DFT results

Crystal  Symmetry  System  Method  Remark  Energy relative to the P4mm structure [meV/atom]
cubic perovskite PbTiO<sub>3</sub>  -  started as Pm-3m  DFT-LDA  -  17.40
cubic SrTiO3  Pm-3m  started as Pm-3m  PBE+U  doubtful: it includes the strain energy of another functional's geometry  0.08
NiFe  Pm-3m  -  PET-OMat-S (machine-learned potential)  -  116.6
BaTiO<sub>3</sub>  Amm2, No. 38  -  DFT-LDA  doubtful: it includes the strain energy of another functional's geometry  -0.05